Calculated properties

## Y3NiIn3Ge2 (P-62m)
r²SCAN results
quadrupole coupling size (Ge): 51.4 MHz
highest NQR line (Ge): 8.57 MHz

## LaCuIn (P-62m)
r²SCAN results
quadrupole coupling size (In): 115 MHz
highest NQR line (In): 19.1 MHz

## InBa₂Ge (Amm2, orthorhombic)
r²SCAN results
quadrupole coupling size (Ge): 26.7 MHz
highest NQR line (Ge): 4.24 MHz

## MnTiAs₂ (P-3m1, trigonal)
r²SCAN results
quadrupole coupling size (Mn): 25.4 MHz
highest NQR line (Mn): 7.62 MHz
field gradient Vzz (As): 1.31 ×10²¹ V/m²
field gradient's asymmetry (As): 0.00
quadrupole coupling size (As): 9.89 MHz
highest NQR line (As): 4.94 MHz

## MgScY₂ (Imm2, orthorhombic)
r²SCAN results
quadrupole coupling size (Mg): 0.508 MHz
highest NQR line (Mg): 0.146 MHz

## Ag₆ZrSc₂ (C2/m, monoclinic)
r²SCAN results
quadrupole coupling size (Zr): 8.38 MHz
highest NQR line (Zr): 2.24 MHz

## MnCaGe₃ (P6₃/mmc, hexagonal)
r²SCAN results
quadrupole coupling size (Mn): 16.9 MHz
highest NQR line (Mn): 5.08 MHz
field gradient Vzz (Ge): 1.77 ×10²¹ V/m²
field gradient's asymmetry (Ge): 0.05
quadrupole coupling size (Ge): 8.38 MHz
highest NQR line (Ge): 1.40 MHz

## PdAu6Al2 (C2/m)
r²SCAN results
quadrupole coupling size (Al): 2.28 MHz
highest NQR line (Al): 0.627 MHz

## CoMgCsH₆ (P312, trigonal)
r²SCAN results
quadrupole coupling size (Mg): 14.5 MHz
highest NQR line (Mg): 4.36 MHz
field gradient Vzz (Co): 1.99 ×10²¹ V/m²
field gradient's asymmetry (Co): 0.00
quadrupole coupling size (Co): 20.2 MHz
highest NQR line (Co): 4.33 MHz

## FePO4 (P6422)
r²SCAN+U results
quadrupole coupling size (O): 6.44 MHz
highest NQR line (O): 1.93 MHz

## Na₂CsSbS₄ (I-42m, tetragonal)
r²SCAN+rVV10 results
quadrupole coupling size (Na): 3.28 MHz
highest NQR line (Na): 1.64 MHz
field gradient Vzz (Sb): 0.148 ×10²¹ V/m²
field gradient's asymmetry (Sb): 0.00
quadrupole coupling size (Sb): 1.94 MHz
highest NQR line (Sb): 0.581 MHz

## TaNaRbCl₆ (P-31c, trigonal)
r²SCAN+rVV10 results
quadrupole coupling size (Na): 0.740 MHz
highest NQR line (Na): 0.373 MHz
field gradient Vzz (Ta): 27.0 ×10²¹ V/m²
field gradient's asymmetry (Ta): 0.06
quadrupole coupling size (Ta): 2072 MHz
highest NQR line (Ta): 444 MHz

## Bi₂ZnHf₆ (P-62m, hexagonal)
r²SCAN results
quadrupole coupling size (Bi): 62.4 MHz
highest NQR line (Bi): 10.4 MHz

## CrVGe (Pnma, orthorhombic)
r²SCAN results
quadrupole coupling size (Cr): 10.5 MHz
highest NQR line (Cr): 5.40 MHz
field gradient Vzz (Ge): 6.30 ×10²¹ V/m²
field gradient's asymmetry (Ge): 0.58
quadrupole coupling size (Ge): 29.9 MHz
highest NQR line (Ge): 4.84 MHz

## CrTiB (C2/m, monoclinic)
r²SCAN results
quadrupole coupling size (Cr): 10.9 MHz
highest NQR line (Cr): 5.71 MHz
field gradient Vzz (B): -0.17 ×10²¹ V/m²
field gradient's asymmetry (B): 0.41
quadrupole coupling size (B): 0.169 MHz
highest NQR line (B): 0.087 MHz

## TiNb2B4 (Immm)
r²SCAN results
quadrupole coupling size (Nb): 26.3 MHz
highest NQR line (Nb): 4.29 MHz

## ZrHfS₆ (Pm, monoclinic)
r²SCAN+rVV10 results
quadrupole coupling size (Zr): 3.43 MHz
highest NQR line (Zr): 0.999 MHz

## RhNiSr₂Ge₂ (Ibam, orthorhombic)
r²SCAN+rVV10 results
quadrupole coupling size (Ni): 6.76 MHz
highest NQR line (Ni): 3.85 MHz
field gradient Vzz (Rh): 2.07 ×10²¹ V/m²
field gradient's asymmetry (Rh): 0.77
field gradient Vzz (Ge): 2.72 ×10²¹ V/m²
field gradient's asymmetry (Ge): 0.12

## Pt₆MnNb (P4/mmm, tetragonal)
r²SCAN results
quadrupole coupling size (Mn): 7.86 MHz
highest NQR line (Mn): 2.36 MHz

## C₇H₇NO₆Sr (P-1, triclinic)
r²SCAN+rVV10 results
quadrupole coupling size (N): 4.53 MHz
highest NQR line (N): 3.70 MHz

## CaBa₂C₆O₆N₆ (R-3, rhombohedral)
r²SCAN results
quadrupole coupling size (Ca): 2.82 MHz
highest NQR line (Ca): 0.604 MHz
field gradient Vzz (C): 3.10 ×10²¹ V/m²
field gradient's asymmetry (C): 0.17
field gradient Vzz (O): 12.1 ×10²¹ V/m²
field gradient's asymmetry (O): 0.94

## Ti2Bi3Sb (Fmm2)
r²SCAN results
quadrupole coupling size (Sb): 245 MHz
highest NQR line (Sb): 68.2 MHz

## Al₃BaGe (I4mm, tetragonal)
r²SCAN results
quadrupole coupling size (Ge): 8.91 MHz
highest NQR line (Ge): 1.49 MHz

## Cu₂VO₇P (Cm, monoclinic)
r²SCAN+U results
quadrupole coupling size (V): 5.94 MHz
highest NQR line (V): 1.24 MHz
field gradient Vzz (P): 4.12 ×10²¹ V/m²
field gradient's asymmetry (P): 0.50